[r2SCAN] CuAg3Ge2S6 in #1: mean Ag–neighbor distance (4 nearest neighbors) = 2.556 angstrom
[r2SCAN] Au2CuAgIn4Te8 in #38: mean Ag–neighbor distance (4 nearest neighbors) = 2.760 angstrom
[r2SCAN] NaAg5As2S8 in #6: mean Ag–neighbor distance (4 nearest neighbors) = 2.559 angstrom, mean Na–neighbor distance (4 nearest neighbors) = 2.759 angstrom
[PBEsol] Ag2HgSnS3Te in #8: mean Ag–neighbor distance (4 nearest neighbors) = 2.563 angstrom
[r2SCAN] CuAgGeS3 in #1: mean Ag–neighbor distance (4 nearest neighbors) = 2.538 angstrom
[r2SCAN] CuAgIn4Sb2Se4 in C222: mean Ag–neighbor distance (4 nearest neighbors) = 2.669 angstrom
[r2SCAN] Cu3AgGe2S6 in P1: mean Ag–neighbor distance (4 nearest neighbors) = 2.506 angstrom
[PBEsol] CuAgBiO4 in #2: mean Ag–neighbor distance (4 nearest neighbors) = 2.046 angstrom
[r2SCAN+D3(BJ)] Cu3AgBr2Cl6 in #8: mean Ag–neighbor distance (4 nearest neighbors) = 2.499 angstrom, mean Cu–neighbor distance (4 nearest neighbors) = 2.310 angstrom
[r2SCAN] Cu3AgZn2Sn2S8 in P1: mean Ag–neighbor distance (4 nearest neighbors) = 2.526 angstrom
[PBEsol] Ba4Li3AgHf2S10 in #1: mean Ag–neighbor distance (4 nearest neighbors) = 2.506 angstrom
[HSE06] Cu3AgSi2S2Se4 in #1: mean Ag–neighbor distance (4 nearest neighbors) = 2.621 angstrom
[HSE06] Cu3AgHg2Si2S8 in #1: mean Ag–neighbor distance (4 nearest neighbors) = 2.526 angstrom
[PBEsol] Ba2Lu2CuAgS6 in #38: mean Ag–neighbor distance (4 nearest neighbors) = 2.472 angstrom
[HSE06] CuAg3Cd2I8 in C2: mean Ag–neighbor distance (4 nearest neighbors) = 2.859 angstrom, mean Cu–neighbor distance (4 nearest neighbors) = 2.658 angstrom